First-principles data

formula & case & theory & remark & piezoelectric stress coefficient e$_{33}$ [C/m²] & piezoelectric stress coefficient e$_{31}$ [C/m²] & piezoelectric stress coefficient e$_{32}$ [C/m²] & piezoelectric stress coefficient e$_{15}$ [C/m²] & piezoelectric stress coefficient e$_{24}$ [C/m²] \\
\hline
Ta,N-codoped polar orthorhombic ZrO$_2$ (Pca2₁) with Ta on 12.5% of cation sites and N on 6.25% of anion sites & mechanically free, single Zr$_{28}$Ta$_4$O$_{60}$N$_4$ SQS, monodomain, long axis as 1, polarization as 3, sign of P taken from the fluorite reference & DFT (r2SCAN) & not checked against measurements & -1.37 & -2.42 & -2.01 & -0.42 & 0.82 \\